DFT results

LiAu3TiTe4 in #215
functional: r²SCAN+rVV10
average Bader charge of Li: 0.89 e
average Bader charge of Au: -0.37 e
average Bader charge of Ti: 1.49 e
average Bader charge of Te: -0.32 e

MnAg3Au12 in #123
functional: DFT (r2SCAN)
atomic volume: 17.3 Å³/atom

RhTi3Te6 in R-3
functional: DFT (r2SCAN)
nearest-neighbour bond length d(Rh–Te): 2.72 Å
nearest-neighbour bond length d(Ti–Te): 2.76 Å

Zr(NH2)2F2 in #12
functional: r²SCAN+rVV10
nearest-neighbour bond length d(N–H): 1.02 Å
nearest-neighbour bond length d(H–F): 1.95 Å
nearest-neighbour bond length d(Zr–F): 1.98 Å

Cs2Na2PuS4 in #12
functional: r²SCAN+rVV10
electron effective mass m_n* (density of states): 12 m_e
conduction band effective density of states N_c at 300 K: 1.1e+21 per cm³
energy separation to the next conduction band of the same spin: 0.09 eV
effective mass of a hole (m*_h): 8.3 m_e
effective hole mass for density of states calculations: 9.7 m_e
N_V (300 K): 7.6e+20 per cm³

V7O13 in #1
functional: r²SCAN+U
nearest-neighbour bond length d(V–O): 1.70 Å

Ti2Pt2GeSi in #6
functional: hybrid DFT (HSE06)
calculated min. direct gap: 1.66 eV
calculated band gap in the presence of spin-orbit coupling: 1.53 eV
calculated lowest direct bandgap including spin-orbit interaction: 1.55 eV

LaAu3Al4 in #123
functional: DFT (r2SCAN)
interband imaginary permittivity ε″ at 3 eV: 13
interband imaginary permittivity ε″ at 5 eV: 7.5